DFT results

We ran r²SCAN+rVV10 with HSE06 band edges on Ca on Al's site in GaAlSb2 [P-4m2] (an ordered alloy) (remark: this method missed its lab check) and found that its upper limit of the stable charge-state range is 0.00 e and its lowest charge state that is stable is -1 e.
We ran r²SCAN+rVV10 with HSE06 band edges on a bromine-on-selenium substitution in tetragonal ordered Mg0.5Zn0.5Se [P-4m2] (ordered alloy) (remark: this method missed its lab check) and found that its upper limit of the stable charge-state range is 1 e and its lowest charge state that is stable is 0.00 e.
When Ta on Ga's site in luzonite Ga3AlAs4 [P-43m] (an ordered alloy) is calculated with DD-RSH-CAM (remark: a charge may not be stable), the upper limit of the stable charge-state range is 2 e.
When a barium-on-aluminum substitution in zinc-blende AlSb is calculated with r²SCAN+rVV10 with HSE06 band edges (remark: this method missed its lab check), the upper limit of the stable charge-state range is 1 e and the lowest charge state that is stable is -1 e.